Computed values

Ni5CuGa4 (P4/mmm); DFT (LDA); N(E) within ~0.2 eV of EF: 0.470 states/eV per atom
Hf2ScN (P63/mmc); rVV10; N(E) within ~0.2 eV of EF: 1.042 states/eV per atom
Mo1 Nb1 W5 (Cm), ε_biax = +3% in the (001) plane, all other strains zero; DFT-r2SCAN; N(E) within ~0.2 eV of EF: 0.391 states/eV per atom; total energy per atom referenced to zero strain: 55.07 meV atom⁻¹; half-trace of the in-plane stress tensor (compression negative): 17.32 GPa
Hf1 S2 (P-3m1), same cell size and shape as PtS₂; DFT (LDA); N(E) within ~0.2 eV of EF: 0.096 states/eV per atom
LiTiPt6 (P4/mmm); rMS-RPBEl; N(E) within ~0.2 eV of EF: 0.712 states/eV per atom
Co1 Ge1 Ni1 Si1 (Pm), biaxial ε∥ = -0.5%, (001) plane; LAK; N(E) within ~0.2 eV of EF: 0.298 states/eV per atom
Nb3WAl2C2 (P3m1); DFT-PBEsol; N(E) within ~0.2 eV of EF: 0.367 states/eV per atom; modulus of rigidity (Hill average): 125.2 GPa; modulus of elasticity (Hill average): 308.6 GPa; second-order elastic constant C11: 339.9 GPa; second-order elastic constant C12: 89.34 GPa; second-order elastic constant C13: 140.0 GPa
A15 Ta₃Au; DFT-PBEsol; N(E) within ~0.2 eV of EF: 1.466 states/eV per atom
1T-PtSe₂ (P-3m1), [1-100], [11-20] shear strain component = +1.8%; r²SCAN+D3(BJ); N(E) within ~0.2 eV of EF: 0.156 states/eV per atom; average Fermi velocity: 3.446 10⁵ m/s; total energy per atom referenced to zero strain: 1.341 meV atom⁻¹; shear component of the stress tensor: 1.135 GPa
Ga4 In1 N2 P2 Sb1 (Cm), at a pressure of 7.5 GPa; BLYP; N(E) within ~0.2 eV of EF: 0.106 states/eV per atom
Ge1 Pt4 Si1 (P4/mmm); PBEsol+SOC; N(E) within ~0.2 eV of EF: 0.278 states/eV per atom
La3Cu (Imm2); DFT-r2SCAN; N(E) within ~0.2 eV of EF: 1.068 states/eV per atom; average Fermi velocity: 2.760 10⁵ m/s; energy relative to the Cmcm phase: 41.39 meV atom⁻¹